With ωB97M-V//ωB97X-D3(BJ), we obtain for the gas-phase dissociation RhCp(NCMe)⁻ → RhCp⁻ + MeCN (NCMe: acetonitrile) (remark: not checked against measurements; spin-contaminated) an E_diss at 0 K of 0.78 eV.